formula; system; functional; remark; parent bulk phase energy with the monoclinic (P21/c) bulk set to zero [meV per cation]
substrate-free HfO2 film with a thickness of 5 cation layers, cut parallel to the (111) plane of the polar Pca21 crystal; 1×2 slab, polar c axis, OH⁻ and H⁺ adsorbed on the positive and negative faces respectively, 1 of each per 90 Å² cell; LDA on r²SCAN+rVV10 geometries; not checked against measurements; 48.6